With r2SCAN, we obtain for N on O's site in amorphous InGaZnO4 (cooled at 3 K/ps) (charge -1, as a nitride ion, with N bonded to Ga at 1.87 Å, Zn at 1.95 Å, Zn at 1.96 Å, In at 2.16 Å) (remark: a learned potential made the glass) a highest harmonic vibrational frequency of the defect atoms (host fixed) of 673 cm⁻¹ and a Bader partial charge on that nitrogen of -1.55 e.
Calculations on substitutional F on the O site in amorphous In-Ga-O (In:Ga = 1:5) (charge -1, as a fluoride ion, with two electrons trapped near it, with F bonded to Ga at 1.94 Å, In at 2.26 Å) with r2SCAN (remark: a learned potential made the glass; the ion has left its site, so it's more like an interstitial near a neutral vacancy) yield a highest harmonic vibrational frequency of the defect atoms (host fixed) of 414 cm⁻¹ and a Bader partial charge on that fluorine of -0.81 e.
With r2SCAN, we obtain for F_i defect in amorphous In-Ga-Zn oxide, cation ratio In:Ga:Zn = 1:2:1 (charge -1, as a fluoride ion, with F bonded to Ga at 1.91 Å) (remark: a learned potential made the glass) a highest harmonic vibrational frequency of the defect atoms (host fixed) of 398 cm⁻¹ and a Bader partial charge on that fluorine of -0.81 e.
Calculations on F on O's site in amorphous In-Ga-Zn oxide (In:Ga:Zn = 2:1:2) (charge +1, as a fluoride ion, with F bonded to Zn at 1.92 Å, In at 2.26 Å, In at 2.39 Å) with r2SCAN (remark: a learned potential made the glass) yield a highest harmonic vibrational frequency of the defect atoms (host fixed) of 435 cm⁻¹ and a Bader partial charge on that fluorine of -0.79 e.
With r2SCAN, we obtain for interstitial Cl in amorphous In-Zn oxide (In:Zn = 1:3) (charge -1, as a chloride ion, with Cl bonded to Zn at 2.51 Å, Zn at 2.53 Å, In at 2.71 Å, Zn at 2.75 Å) (remark: a learned potential made the glass) a highest harmonic vibrational frequency of the defect atoms (host fixed) of 278 cm⁻¹ and a Bader partial charge on that chlorine of -0.68 e.
With r2SCAN, we obtain for F on O's site in amorphous Ga-Zn oxide (Ga:Zn = 1:5) (charge +1, as a fluoride ion, with F bonded to Ga at 1.92 Å, Zn at 2.32 Å, Zn at 2.34 Å, Zn at 2.42 Å) (remark: a learned potential made the glass) a highest harmonic vibrational frequency of the defect atoms (host fixed) of 387 cm⁻¹ and a Bader partial charge on that fluorine of -0.81 e.
With r2SCAN, we obtain for interstitial F in amorphous In-Ga-Zn oxide (In:Ga:Zn = 1:3:6) (charge -1, as a fluoride ion, with F bonded to Zn at 2.06 Å, Zn at 2.10 Å, Zn at 2.23 Å) (remark: a learned potential made the glass) a highest harmonic vibrational frequency of the defect atoms (host fixed) of 357 cm⁻¹ and a Bader partial charge on that fluorine of -0.81 e.
With r2SCAN, we obtain for F_i defect in amorphous In-Ga-Zn oxide, cation ratio In:Ga:Zn = 1:4:1 (charge -1, as a fluoride ion, with F bonded to Ga at 1.98 Å, In at 2.20 Å, Ga at 2.32 Å) (remark: a learned potential made the glass) a highest harmonic vibrational frequency of the defect atoms (host fixed) of 382 cm⁻¹ and a Bader partial charge on that fluorine of -0.79 e.
With r2SCAN, we obtain for substitutional Cl at the O site in amorphous In2O3 (charge +1, as a chloride ion, with Cl bonded to In at 2.38 Å, In at 2.45 Å, In at 2.81 Å, In at 2.82 Å) (remark: a learned potential made the glass) a highest harmonic vibrational frequency of the defect atoms (host fixed) of 392 cm⁻¹ and a Bader partial charge on that chlorine of -0.65 e.
Calculations on one added water molecule (whole or as two hydroxyls) in amorphous In-Ga-Zn oxide (In:Ga:Zn = 3:1:1) (charge 0, as two hydroxyls, with O bonded to In at 2.15 Å, In at 2.18 Å, Zn at 2.24 Å, and O bonded to In at 2.12 Å, In at 2.29 Å) with r2SCAN (remark: a learned potential made the glass) yield a highest harmonic vibrational frequency of the defect atoms (host fixed) of 3575 cm⁻¹ and a mean atoms-in-molecules (AIM) charge of that oxygen of -1.27 e.
With r2SCAN, we obtain for F_i defect in amorphous In-Ga-Zn oxide, cation ratio In:Ga:Zn = 5:1:6 (charge state -1, fluoride ion, F–Zn bond lengths 1.98 and 2.02 Å) (remark: a learned potential made the glass) a highest harmonic vibrational frequency of the defect atoms (host fixed) of 390 cm⁻¹ and a Bader partial charge on that fluorine of -0.80 e.
Calculations on a single N-for-O substitution in an amorphous oxide with cation composition In:Ga:Zn = 4:1:1 (charge -1, as a nitride ion, with N bonded to In at 2.08 Å, In at 2.10 Å, In at 2.11 Å, In at 2.13 Å) with r2SCAN (remark: a learned potential made the glass) yield a highest harmonic vibrational frequency of the defect atoms (host fixed) of 671 cm⁻¹ and a Bader partial charge on that nitrogen of -1.52 e.
With r2SCAN, we obtain for chlorine interstitial (Cl_i) in amorphous In-Zn oxide with In:Zn = 1:5 (charge -1, as a chloride ion, with Cl bonded to Zn at 2.29 Å, In at 2.73 Å) (remark: a learned potential made the glass) a highest harmonic vibrational frequency of the defect atoms (host fixed) of 238 cm⁻¹ and a Bader partial charge on that chlorine of -0.67 e.
With r2SCAN, we obtain for one added water molecule (whole or as two hydroxyls) in amorphous In-Ga oxide (In:Ga = 2:1) (charge 0, as two hydroxyls, with O bonded to In at 2.12 Å, In at 2.27 Å, In at 2.50 Å, and O bonded to Ga at 1.99 Å, In at 2.12 Å) (remark: a learned potential made the glass) a highest harmonic vibrational frequency of the defect atoms (host fixed) of 3521 cm⁻¹ and a mean atoms-in-molecules (AIM) charge of that oxygen of -1.27 e.
Calculations on substitutional N on the O site in amorphous Ga-Zn-O (Ga:Zn = 2:1) (charge -1, as a nitride ion, with N bonded to Ga at 1.90 Å, Zn at 1.92 Å, Zn at 1.92 Å, Ga at 1.95 Å) with r2SCAN (remark: a learned potential made the glass) yield a highest harmonic vibrational frequency of the defect atoms (host fixed) of 719 cm⁻¹ and a Bader partial charge on that nitrogen of -1.59 e.
Calculations on interstitial O in amorphous In-Ga-Zn oxide (In:Ga:Zn = 2:1:1) (charge -2, as an oxide ion, with O bonded to Zn at 1.93 Å, Ga at 2.02 Å, In at 2.29 Å, In at 2.41 Å) with r2SCAN (remark: a learned potential made the glass) yield a highest harmonic vibrational frequency of the defect atoms (host fixed) of 506 cm⁻¹ and a Bader partial charge on that oxygen of -1.29 e.
Calculations on substitutional F on the O site in amorphous In-Zn-O (In:Zn = 5:1) (charge -1, as a fluoride ion, with two electrons trapped near it, with F bonded to In at 2.16 Å, In at 2.18 Å, In at 2.57 Å) with r2SCAN (remark: a learned potential made the glass; in a larger cell the conduction band may take its electrons) yield a highest harmonic vibrational frequency of the defect atoms (host fixed) of 414 cm⁻¹ and a Bader partial charge on that fluorine of -0.82 e.
Calculations on F_i defect in amorphous In-Ga-Zn oxide, cation ratio In:Ga:Zn = 4:2:3 (total charge -1, fluoride configuration, first shell of F: 3 Zn at 2.08, 2.19 and 2.29 Å) with r2SCAN (remark: a learned potential made the glass) yield a highest harmonic vibrational frequency of the defect atoms (host fixed) of 280 cm⁻¹ and a Bader partial charge on that fluorine of -0.81 e.
With r2SCAN, we obtain for substitutional F on the O site in amorphous In-Ga-O (In:Ga = 3:1) (charge -1, as a fluoride ion, with two electrons trapped near it, with F bonded to Ga at 1.85 Å, In at 2.39 Å) (remark: a learned potential made the glass; in a larger cell the conduction band may take its electrons) a highest harmonic vibrational frequency of the defect atoms (host fixed) of 456 cm⁻¹ and a Bader partial charge on that fluorine of -0.81 e.
Calculations on a single F-for-O substitution in an amorphous oxide with cation composition In:Ga:Zn = 1:3:2 (charge -1, as a fluoride ion, with two electrons trapped near it, with F bonded to Zn at 2.12 Å, Zn at 2.19 Å, In at 2.35 Å) with r2SCAN (remark: a learned potential made the glass; the ion has left its site, so it's more like an interstitial near a neutral vacancy) yield a highest harmonic vibrational frequency of the defect atoms (host fixed) of 302 cm⁻¹ and a Bader partial charge on that fluorine of -0.81 e.
With r2SCAN, we obtain for substitutional Cl on the O site in amorphous In-Zn-O (In:Zn = 1:2) (charge -1, as a chloride ion, with two electrons trapped near it, with Cl bonded to Zn at 2.35 Å, Zn at 2.59 Å, In at 2.76 Å) (remark: a learned potential made the glass; in a larger cell the conduction band may take its electrons) a highest harmonic vibrational frequency of the defect atoms (host fixed) of 243 cm⁻¹ and a Bader partial charge on that chlorine of -0.69 e.
With r2SCAN, we obtain for substitutional Cl on the O site in amorphous In-Ga-O (In:Ga = 1:2) (charge -1, as a chloride ion, with two electrons trapped near it, with Cl bonded to Ga at 2.36 Å, Ga at 2.38 Å, Ga at 2.50 Å) (remark: a learned potential made the glass) a highest harmonic vibrational frequency of the defect atoms (host fixed) of 337 cm⁻¹ and a Bader partial charge on that chlorine of -0.67 e.
Calculations on a single F-for-O substitution in an amorphous oxide with cation composition In:Ga:Zn = 3:1:2 (charge state +1, F⁻ ion bound to Zn (2.07 Å), In (2.17 Å) and In (2.46 Å)) with r2SCAN (remark: a learned potential made the glass) yield a highest harmonic vibrational frequency of the defect atoms (host fixed) of 376 cm⁻¹ and a Bader partial charge on that fluorine of -0.80 e.
With r2SCAN, we obtain for O_i defect in amorphous In-Ga-Zn oxide, cation ratio In:Ga:Zn = 1:1:4 (charge -2, as an oxide ion, with O bonded to Zn at 1.91 Å, Zn at 1.97 Å, Zn at 2.08 Å, Zn at 2.23 Å) (remark: a learned potential made the glass) a highest harmonic vibrational frequency of the defect atoms (host fixed) of 510 cm⁻¹ and a Bader partial charge on that oxygen of -1.25 e.